{"formula": "gas-phase reaction Hf(CH3)2Cp2 → Hf(CH3)2Cp + Cp", "xc": "rev-vdW-DF2//PBE0-D3(BJ)", "remark": "not checked against measurements", "reaction enthalpy at 298 K [kJ/mol]": 417.5}